First-principles data

compound; system; functional; remark; segregation energy relative to the most stable site in bulk Cu (negative = favourable) [eV]
Mg diffusion along the Σ5 (210)[001] symmetric tilt grain boundary in fcc Cu; -; r²SCAN; this method missed its lab check; -0.70
Mg diffusion along the coincidence interface of Cu(111) with N-terminated WC-type TaN(0001); matched at 4:3 surface cells, rotated by 30°, TaN strained by -0.6% and -0.6%; RPBE; "the same calculation in r2SCAN missed its lab check; an idealized interface"; -1.10
Pd diffusion along the coincidence interface of Cu(111) with Ru(0001); matched at 13:12 surface cells, rotated by 16.1°, Ru strained by -2.7% and -2.7%; r²SCAN; "this method missed its lab check; an idealized interface"; 0.02